Calculations on a substitutional rhodium atom in cubic diamond (carbon) (charge 0, spin 1/2, about C3v symmetry, nucleus: C with 4 C at 1.52 to 1.54 Å, 3.65 Å from the atom with the most spin, mean of 3 alike) with r²SCAN on HSE06 geometries (remark: in a test radical the isotropic part was over 25% off the all-electron value) yield an isotropic ¹³C hyperfine coupling a of 9.20 MHz and an axial ¹³C hyperfine coupling b (A∥ = a + 2b) of 1.21 MHz.

Calculations on Be on Si's site next to Be on Si's site in 4H-SiC (P63mc) (4H polytype, charge -1, spin 1/2, on the hexagonal site of Si and the hexagonal site of Si, about C1 symmetry, nucleus: C with 3 Si at 1.86 to 1.87 Å, with the most spin) with DD-PBE0 on HSE06 geometries yield an isotropic ¹³C hyperfine coupling a of 47.5 MHz, an axial ¹³C hyperfine coupling b (A∥ = a + 2b) of 44.1 MHz and a net spin on the atom (in its Voronoi cell) of 0.470 electrons.